formula  symmetry  system  theory  remark  highest optical phonon frequency at Γ [cm-1]
monoclinic K1 Rb1 Sn1 Zn1  P21/m, #11  +2.4% biaxial strain in the (001) plane  PBEsol  without LO-TO splitting  233
triclinic As1 Ga4 In2 N1 P4  P1, #1  -0.5% biaxial strain in the (100) plane  HSE06  without LO-TO splitting  556